Simulation summary

When KLiTcBr6 (P-31c) is calculated with r²SCAN+rVV10, the energy above hull is 52 meV/atom, the cohesive energy is 3.15 eV/atom and the density is 3.75 g/cm³.
When (HNO3)(XeF2) (Pnma) is calculated with r²SCAN+rVV10, the energy above hull is 136 meV/atom, the cohesive energy is 2.76 eV/atom, the density is 3.46 g/cm³ and the formation energy with spin-orbit coupling is -0.588 eV/atom.